Nb<sub>3</sub>B<sub>2</sub>(101) surface [P4/mbm, no. 127], 7.2 Å film by DFT (r2SCAN) => WF 3.68 eV; vs lab value: Nb3B2 (P4/mbm): work function = 3.3 eV (thermionic emission)
NbMoN(100) surface [P4/nmm, no. 129], 9.2 Å film by DFT (r2SCAN) => WF 3.68 eV
YSc<sub>2</sub>Te<sub>4</sub>, (001) thin film, about 13 Å thick (on the ordered crystal's own axes), with Se for the outermost Te by HSE12s => WF 4.54 eV
TaNb<sub>2</sub>O<sub>6</sub>(001) surface [P4<sub>2</sub>/mnm, no. 136], 17.5 Å film by SG4 => WF 3.16 eV
Ti<sub>6</sub>Pb<sub>2</sub>O(10-10) surface [P-3m1, no. 164], 15.4 Å film by vdW-DF2 => WF 4.32 eV
SrGaBi(100) surface [Pnma, no. 62], 12.5 Å film by PBEsol+D3(BJ) => WF 3.87 eV
CaNbB<sub>4</sub>, (11-20) thin film, about 8 Å thick, with Ba for the outermost Ca by DFT-PBEsol => WF 2.58 eV
CrIr<sub>4</sub>, (110) thin film, about 8 Å thick ({210} on the underlying cubic axes), with Co for the outermost Ir by DFT (LDA) => WF 5.05 eV
Ta<sub>11</sub>Ru(001) surface [Immm, no. 71], 13.7 Å film by hybrid DFT (HSE06) => WF 4.94 eV
LuAg<sub>4</sub>(100) surface [I4/m, no. 87], 9.9 Å film by r²SCAN+SOC => WF 4.08 eV
SrCu<sub>4</sub>Sn<sub>2</sub>(101) surface [I4/mcm, no. 140], 5.6 Å film by rev-vdW-DF2 => WF 3.86 eV
LaPSe(010) surface [Pnma, no. 62], 11.6 Å film by DFT (LDA) => WF 4.32 eV
Zr2Pt3Si4 [Cmce], (110) surface, 5.1 Å film by DFT (LDA) => WF 4.61 eV
MgZn<sub>2</sub>O<sub>3</sub>(11-20) surface [P-3m1, no. 164], 4.5 Å film by optB88-vdW (remark: doubtful) => WF 4.57 eV
rutile-type PdF<sub>2</sub>(001) surface [P4<sub>2</sub>/mnm, no. 136], 6.9 Å film by DFT-PBEsol => WF 5.48 eV
Pb<sub>8</sub>Te(001) surface [I4/mmm, no. 139], 7.5 Å film by r²SCAN+SOC => WF 3.93 eV